Computed values

Cd2Mg2STeSe2 (space group Amm2); HSE06 hybrid DFT (remark: doubtful: it includes the strain energy of another functional's geometry); formation energy referenced to the Amm2 phases of Cd2Mg2SSe3 and Cd2Mg2STe3 15.17 meV/atom